compound; space group; system; method; result
HfZr2N3; P-3m1, no. 164; -; LAK; volume per atom 12.2 Å³/atom
Ti3VC2N2; Cm, no. 8; (001) in-plane biaxial strain of -2.4%; DFT (PBEsol); volume per atom 9.0 Å³/atom
Hf2MoMnAl2; Amm2, no. 38; (010) in-plane biaxial strain of +2%; DFT (PBE); magnetic moment per atom 0.21 Bohr magnetons per atom
Zr3MoN4; Cmmm, no. 65; using the Ti3MoN4 cell parameters; DFT-LDA; near-Fermi-level density of states (DOS, window half-width ≈ 0.2 eV) 0.275 states/eV per atom